Compound; Symmetry; System; Theory; Strain energy [meV per atom]; avg. in-plane stress (+ = tension) [GPa]
tetragonal ordered Hf0.5Zr0.5N; P4/mmm, no. 123; (100)-plane biaxial strain: +1%; PET-OMAD-S (machine-learned potential); 3.447; 4.619